First-principles data

| Formula | Symmetry | System | Theory | Remark | Highest-frequency Γ mode without LO–TO splitting [cm-1] |
|---|---|---|---|---|---|
| BaSeSO₆ | R3 | (0001) plane strained biaxially by +0.8% | r2SCAN+D3(BJ) | without LO-TO splitting | 1253 |
| Ni₄CuAgAl₆ | C2/m | using the Ti₄CuAgAl₆ cell parameters | PBEsol | without LO-TO splitting | 299 |
| BAlAs₂ | Pmm2 | biaxially strained by +3% in the (001) plane, cell otherwise fixed | HSE06 | without LO-TO splitting | 611 |
| Cd2Hg3Te5 | R3m | -3% biaxial strain in the (0001) plane | Stillinger-Weber (force field) | without LO-TO splitting | 203 |